Simulation summary

Q: What does r2SCAN+rVV10 give for Ga,V-codoped polar orthorhombic ZrO2 (Pca2₁) with 3.12% Ga and 3.12% V on the cation sites (zero external stress, random alloy modelled by one Zr30GaVO64 SQS) (remark: not checked against measurements)?
A: The orientationally averaged ε∞ is 5.12.

Task: estimate the rev-vdW-DF2 result for atomic H adsorbed on Si-terminated C54-TiSi2(111) precovered with 15.4 F per nm² (1.36 nm² cell) (remark: the surface itself rearranges; the layer rearranges into a lower form than its reference; an adsorbed state may be short-lived; the layer has a lower arrangement that the search missed; may include a further rebuilding of the surface).
Answer: smallest bond length between H of the adsorbate and Si of the surface 1.46 Å

Task: estimate the HSE06 on r2SCAN geometries result for Si3Ge (P-4m2) with P on 1.04% of the Si sites (3.8×10²⁰ cm⁻³) (ordered alloy, periodic array of neutral dopants, site beside 4 Si, at the undoped r2SCAN lattice, site symmetry -42m, no spin-orbit coupling) (remark: this method missed its lab check; another form is close in energy, and other methods may prefer it; the sampled k-points may miss some valleys).
Answer: Fermi level relative to the valence band maximum 1.194 eV, electron optical mass 0.417 mₑ and bare plasma frequency ωp 1.12 eV

Q: What does DFT (r2SCAN) give for an O atom (bonded to 3 In; 3.70 Å from the defect) at an O vacancy holding one H (charge +1; as H on metal; the missing O was bonded to 4 In; nearest metals In at 2.0 Å, In at 2.5 Å, In at 2.6 Å, In at 3.4 Å and In at 4.2 Å) in amorphous In-Ga-Zn-O (In:Ga:Zn = 10:1:1) (remark: such values missed their lab check; a learned potential made the glass)?
A: The electric quadrupole coupling constant C_Q of the O-17 nucleus is 3.35 MHz and the asymmetry parameter of the nuclear quadrupole interaction is 0.18.

Task: estimate the DFT (r2SCAN) result for Ge substituting for N (GeN) in TaN (P-62m, #189) (remark: not checked against measurements; may not be converged with the cell's size).
Answer: dissolution energy of Ge with bulk Ge and N2 as reference states 7.31 eV

Q: What does r2SCAN ΔSCF on HSE06 geometries give for a Si atom (bonded to 3 C at 1.84 to 1.85 Å and 1 F at 1.84 Å; bonded to the added F; 0.9 Å into the 4H-SiC from the interface at the Si face (0001) of 4H-SiC) at an O vacancy with added F (charge +1; 0.9 Å into the amorphous SiO2 from the interface at the Si face (0001) of 4H-SiC) in a stack of SiO2 on 4H-SiC(0001) and (000-1) (remark: atoms' shifts narrowly missed their lab check; one small model of the interface; the frozen core made Si's shifts 12% too large in test molecules)?
A: The Si 2p binding energy shift with respect to the same atom without the defect is 1.26 eV.

Q: What does DFT (r2SCAN) give for an O atom (bonded to 2 Ga and 1 Zn at 1.81 to 2.09 Å) in Ga-Zn-O in the amorphous phase (Ga:Zn at. ratio 1:1) (quenched structure 4, no defects) (remark: such values missed their lab check; a learned potential made the glass; the sign means little, as η is near 1)?
A: The electric quadrupole coupling constant C_Q of the O-17 nucleus is -4.41 MHz and the asymmetry parameter of the nuclear quadrupole interaction is 0.94.

Task: estimate the hybrid DFT (HSE06) result for interstitial O near the interface of Al2O3 on Al0.25Ga0.75N(0001) (0.9 Å into the amorphous Al2O3 from interface 1, the Ga face, (0001), of Al0.25Ga0.75N against Al2O3, bonded to 3 Al at charge +1, bonded to 3 Al at charge -2, Fermi level at the VBM of Al0.25Ga0.75N, against O2 molecules) (remark: one site in one model; not checked against measurements).
Answer: formation energy, charge state -1 2.79 eV and formation energy, charge state -2 4.25 eV

Task: estimate the hybrid DFT (HSE06) result for Pd substituting for Si (PdSi) in ZrSiO4 (I41/amd, #141) (remark: less sure for a partly filled d or f shell; the host's gap may be too narrow).
Answer: charge-state transition level (+/0) referenced to the VBM 1.07 eV, charge-state transition level (+/0) under the CBM 5.38 eV, charge-state transition level (0/-) referenced to the VBM 2.17 eV, charge-state transition level (0/-) under the CBM 4.29 eV, charge-state transition level (-/2-) referenced to the VBM 3.41 eV and charge-state transition level (-/2-) under the CBM 3.05 eV

Q: What does rev-vdW-DF2 give for adsorbed cyclo[CH2CH2CH2CH2CH2] on Al-terminated ZrAl3(110) in the D0₂₃ structure?
A: The change in zero-point vibrational energy (ZPVE) upon adsorption is -0.01 eV, the Bader net charge Q_ads is -0.09 e, the work function change upon adsorption at one adsorbate per 1.47 nm² is -0.12 eV and the highest unscaled harmonic adsorbate frequency ω_max is 2992 cm^-1.

Task: estimate the hybrid DFT (HSE06) result for W substituting for Hf next to F substituting for O (WHf–FO) in ordered Hf0.5Zr0.5O2 (Pc, #7) (polar orthorhombic phase, Hf and Zr in alternate (001) planes, charge 0, spin 3/2, on the O site with 2 Hf and 1 Zr at a mean 2.11 Å, about C1 symmetry, nucleus: Zr with 7 O at 2.04 to 2.29 Å, 3.42 Å from the atom with the most spin) (remark: not checked against measurements).
Answer: ⁹¹Zr quadrupole coupling constant CQ 18.2 MHz and nuclear quadrupole coupling asymmetry η 0.87

Task: estimate the DFT (r2SCAN) result for an O atom (bonded to 4 Zn; 3.42 Å from the defect) at interstitial H (charge +1; as a hydroxyl; nearest metals Zn at 2.3 Å, Zn at 2.3 Å, Zn at 2.4 Å, Zn at 2.6 Å and Zn at 2.9 Å) in amorphous Ga-Zn oxide (Ga:Zn = 1:5) (remark: not checked against measurements; a learned potential made the glass; without the cell's charged background, about 0.2 eV higher per unit of positive charge; with the core hole its sign may differ).
Answer: initial-state O 1s core-level binding energy shift relative to the O average in the defect-free film -0.14 eV and initial-state contribution to the O 1s binding energy shift, referenced to the same atom with no defect present 0.16 eV

Q: What does RPBE on r2SCAN geometries give for the recoil ejection of OH from the surface of chlorinated α-Al2O3(0001), with 5.1 terminal Cl and 5.1 bridging OH per nm² (outward momentum normal to the surface imparted to the entire OH moiety, attached via 3 O–Al bonds with its O lying 2.63 Å beneath the topmost atom, 1.37 nm² simulation cell, 0 K) (remark: not checked against measurements)?
A: The ΔE for removal of neutral OH to infinity (all atoms frozen) is 6.06 eV.

Q: What does DFT (r2SCAN) give for an O atom (bonded to 3 In and 1 Ga; 3.72 Å from the defect) at an O vacancy holding two H (charge +2; as one H on metal and a hydroxyl; the missing O was bonded to 1 In and 2 Zn; nearest metals Zn at 1.9 Å, Zn at 2.0 Å, In at 2.1 Å, In at 3.3 Å and Ga at 3.4 Å) in amorphous In-Ga-Zn-O (In:Ga:Zn = 3:1:2) (remark: not checked against measurements; a learned potential made the glass; without the cell's charged background, about 0.2 eV higher per unit of positive charge; with the core hole its sign may differ)?
A: The initial-state O 1s core-level binding energy shift relative to the O average in the defect-free film is 0.97 eV and the initial-state contribution to the O 1s binding energy shift, referenced to the same atom with no defect present is 0.10 eV.

Task: estimate the hybrid DFT (HSE06) result for substitutional Ga on the Si site near the interface of Si3N4 on the polar faces of Al0.25Ga0.75N (d = 4.0 Å into a-Si3N4 from the metal-polar (0001) Al0.25Ga0.75N interface (#1), 4 N nearest neighbours) (remark: one site in one model; shallow levels aren't counted; its rebonding leaves an atom further out short of a bond).
Answer: stable charge state q at EF = EV (Al0.25Ga0.75N) 1 e and lowest-energy charge state with the Fermi level at the Al0.25Ga0.75N CBM -1 e

Task: estimate the TASK result for near-interfacial oxygen vacancy in the SiO2/Si(001) system (d = 3.1 Å from interface 2 into a-SiO2, local coordination 2 × Si) (remark: one site in one model; shallow levels aren't counted).
Answer: q for all EF within the Si band gap 0.00 e

Task: estimate the PBEsol on HSE06 geometries result for an O vacancy (charge 0; 2.2 Å into the amorphous InGaZnO4 from the interface; nearest its centre are Ga at 1.6 Å, Zn at 1.6 Å and Zn at 1.7 Å) in a stack of a-SiO2 on a-InGaZnO4 (remark: atoms' shifts narrowly missed their lab check; one small model of the interface).
Answer: defect-induced ΔEB(O 1s) (initial state, one atom 3.1 Å from the defect center, 3rd highest of 3 distinct values there) 0.00 eV, initial-state O 1s core-level shift (CLS) in binding energy due to the defect for a single atom at 3.1 Å from its centre (2nd highest in value of 3 inequivalent sites there) 0.06 eV, initial-state O 1s core-electron binding energy shift (ΔCEBE) induced by the defect on one atom lying 3.1 Å from its centre, the highest in value of 3 classes at that radius 0.13 eV, initial-state ΔBE(O 1s) due to the defect (single atom, lower ΔBE of 2 site types 3.2 Å from defect center) -0.03 eV, defect-induced initial-state O 1s binding-energy shift for one atom 3.2 Å from the defect center (higher-valued of 2 site types at that distance) 0.11 eV and defect-induced initial-state ΔEB(O 1s) for one atom at a distance of 3.3 Å from the defect center 0.01 eV

Task: estimate the r2SCAN on PBEsol geometries result for randomly placed Cu atoms on Ni sites in NiSi (Pnma) (6.2 per 100 lattice sites, or 12% of the Ni sites).
Answer: electronic density of states at the Fermi energy, N(EF) 0.28 states/(eV atom)

Q: What does r2SCAN+rVV10 on r2SCAN geometries give for one impact of a neutral 50 eV Kr atom on clean Si(100) (p(2×2), buckled dimers) (impacting along the normal, in-plane distances 1.79 Å from the uppermost Si and 0.84 Å from an Si 1.4 Å below the top, at 0 K) (remark: not checked against measurements; a longer run might end differently; not converged with the k-mesh; one trajectory, not a mean)?
A: The permanent energy change of the relaxed substrate and any sputtered or scattered species at rest, referenced to the unbombarded substrate and free projectile is 9.03 eV.

Q: What does r2SCAN+rVV10 give for the band of the O-H stretch of OH bonded to Hf (one mode per cell) at the reacting site before the step O-H* + HfCl4 → O-HfCl3* + HCl on a-HfO2 (6.7 OH/nm²) (slab model with a cell area of 1.2 nm²) (remark: not checked against measurements; one small patch, and a learned potential made the glass)?
A: The out-of-plane IR intensity per cell is 9.9 km/mol.

Q: What does DFT (r2SCAN) give for a Li interstitial next to Fe substituting for Ga (Li_i–Fe_Ga) in hexagonal GaN (charge 0, Cs symmetry, local vibrational mode: the 3rd highest of 6, in a phonon gap) (remark: its lab check passed, but had no case like this)?
A: The harmonic vibrational frequency is 500 cm^-1 and the ω_harm (⁶Li substituted for ⁷Li at the defect Li) is 520 cm^-1.

Q: What does r2SCAN with HSE06 band edges give for W substituting for Ga (WGa) in luzonite Ga0.75Al0.25As (P-43m, #215) (atomically ordered alloy, growth limit most favourable to defect formation, tungsten and gallium chemical potentials of 0 and -0.75 eV, respectively, measured from the elements) (remark: not converged with the cell's size; not checked against measurements)?
A: The formation energy E_f of the defect with charge +2 for a Fermi level at the top of the valence band is 2.17 eV.

Task: estimate the hybrid DFT (HSE06) result for a Ge-site vacancy close to the SiO2/Si0.25Ge0.75(001) interface with relaxed Si0.25Ge0.75 (6.1 Å into Si0.25Ge0.75 from interface 2, local environment 3 Ge + 1 Si) (remark: one site in one model; shallow levels aren't counted; a nearby site is lower; a lower state of another sort isn't counted).
Answer: stable charge state q at EF = EV (Si0.25Ge0.75) 0.00 e and lowest-energy charge state with the Fermi level at the Si0.25Ge0.75 CBM -3 e

Task: estimate the DFT (r2SCAN) result for a Zn atom (bonded to 5 O; 4.00 Å from the defect) at an O vacancy holding one H (charge -1; as H on metal; the missing O was bonded to 1 In, 1 Ga and 1 Zn; nearest metals Ga at 1.8 Å, Zn at 1.9 Å, Zn at 2.5 Å, In at 2.7 Å and Ga at 3.6 Å) in amorphous In-Ga-Zn oxide (In:Ga:Zn = 2:1:2) (remark: such values missed their lab check; a learned potential made the glass; it may ionize in a larger cell; metals trap two of the electrons, and in HSE06 such forms are almost never as stable as charge +1).
Answer: C_Q(⁶⁷Zn) 16.6 MHz and asymmetry parameter of the nuclear quadrupole interaction 0.53

Q: What does DFT (r2SCAN) give for Pd impurity in ScAl (Pm-3m, #221) (chemical potentials bounded by the elemental phases or spontaneous vacancy formation, competing compounds not considered) (remark: this method missed its lab check; may not be converged with the cell's size; this route is in doubt)?
A: The Sc-rich equilibrium activation enthalpy of diffusion via V_Sc, with its most stable site as the zero of energy is 3.92 eV and the equilibrium Ea for Sc-vacancy-assisted diffusion from the ground-state site, Al-rich is 1.79 eV.

Q: What does dielectric-dependent range-separated hybrid r2SCAN give for the Cl adatom on freestanding monolayer 2H-WS2 under 2% biaxial tensile strain?
A: The charge state with the lowest formation energy at midgap EF is 0.00 e, the maximum stable defect charge q_max is 1 e and the lower limit of the stable charge-state range is -1 e.

Q: What does r2SCAN+rVV10 with HSE06 band edges give for a Mo interstitial (Mo_i) in B1 PbS (under the most favourable growth conditions for the dopant, Δμ_Mo = -0.3 eV relative to the elemental phase) (remark: a lower state may be missing; an unsure finite-size correction; not checked against measurements)?
A: The formation energy E_f of the defect with charge +6 for a Fermi level at the top of the valence band is 1.97 eV.

Q: What does collision-limit rate theory on PBE0-D3(BJ)//ωB97X-D3(BJ) give for gas-phase ligand exchange between HfH2(CH3O)2 and BH3 to form HfH3(CH3O) and BH2OCH3 (remark: not checked against measurements; no saddle was found, and the real rate may be far lower; the pair may be trapped as a complex)?
A: The upper bound on log10(k∞/cm³ molecule⁻¹ s⁻¹) at 100 °C is -16.2, the upper bound on log10(k∞/cm³ molecule⁻¹ s⁻¹) at 200 °C is -14.7, the upper bound on log10(k∞/cm³ molecule⁻¹ s⁻¹) at 300 °C is -13.7 and the upper bound on log10(k∞/cm³ molecule⁻¹ s⁻¹) at 400 °C is -13.0.

Q: What does RPBE give for interstitial B at the coincidence interface of tetragonal MoSi2(110) with O-terminated α-quartz SiO2(0001) (one solute atom per 1.59 nm², matched at 9:7 surface cells, rotated by 19°, SiO2 strained by 4.4% and 4%) (remark: the same calculation in r2SCAN missed its lab check; an idealized interface, with no sites tried inside the SiO2; the partner has distorted; the conductor would break within itself first; the fracture surfaces are metastable; the bare oxygen-rich face may have a lower form)?
A: The Rice-Wang change in work of separation per solute atom, solute on the MoSi2 fracture surface (negative if embrittling) is -0.28 eV.

Q: What does LAK on r2SCAN geometries give for an O atom (bonded to 3 Ga; 3.88 Å from the defect) at an O vacancy holding two H (charge +2; as one H on metal and a hydroxyl; the missing O was bonded to 2 Ga and 1 Zn; nearest metals Ga at 1.7 Å, Zn at 2.0 Å, Ga at 2.5 Å, Zn at 2.9 Å and Ga at 3.1 Å) in Ga-Zn-O in the amorphous phase (Ga:Zn at. ratio 2:1) (remark: such values missed their lab check; a learned potential made the glass; includes a lasting rearrangement of the glass)?
A: The electric quadrupole coupling constant C_Q of the O-17 nucleus is 4.10 MHz.

Q: What does RPBE on r2SCAN+rVV10 geometries give for a short-circuited TiN(111)/Hf0.5Zr0.5O2(001)/TiN(111) capacitor with a polar Pca2_1 film and Ti-terminated electrodes (8 cation planes thick, ordered alloy, rock-salt TiN strained to fit the film, single domain, polarization counted from cubic fluorite, with Si in place of all the outermost cations at its top interface, polarized away from the top interface) (remark: not checked against measurements; an interface reacted; the film became distorted at an interface)?
A: The electric field across the film thickness (negative when opposing the polarisation) is -6.7 MV/cm.

Q: What does ωB97M-V/C-PCM//B3LYP-D4 with no outer waters give for the equilibrium [As(C2H4NO2)(OH)5]⁻ + C2H5NO2 ⇌ [AsO(C2H4NO2)2(OH)2]⁻ + 2 H2O in aqueous solution (ligand, in any protonation state: glycinate) (remark: not checked against measurements, and ωB97M-V/SMD's mean absolute error on binding constants is 9.3 log units)?
A: The logarithmic equilibrium constant log K at 25 °C is -1.8.